Computed values

rock salt MnS (fixed MnSe cell) was studied in PBE, where its magnetization M equals 2.5 μ_B/atom.
A two-dimensional crystal of GaCrBr₆ was studied in PBEsol, where its magnetization M equals 0.4 μ_B/atom.